[LAK on r²SCAN geometries] low-density amorphous InGaZnO4 (5.24 g/cm³), H atom (neighbours In at 1.75 Å (which has 3 O); nearest O at 2.97 and 2.97 Å) at an O vacancy holding one H (charge 0; as H on metal; the missing O was bonded to 2 In and 2 Zn; nearest metals In at 2.1 Å, Zn at 2.4 Å, In at 2.4 Å, Zn at 2.6 Å and Ga at 4.1 Å) (remark: not checked against measurements; a learned potential made the glass; this form is never the stable one in HSE06): A_iso(¹H) = 14.1 MHz, principal value of A(¹H) with the smallest magnitude = 8.1 MHz, principal value of A(¹H) with the second-largest magnitude = 8.8 MHz, largest-magnitude principal value of the ¹H hyperfine tensor = 25.4 MHz